We ran DFT-LDA on Pt₂RhSc [P4/mmm, No. 123] (+1% uniaxial strain parallel to [100]) and found that its density of states within about 0.2 eV of the Fermi level is 0.862 states/eV per atom and its mean Fermi velocity is 4.141 10⁵ m/s.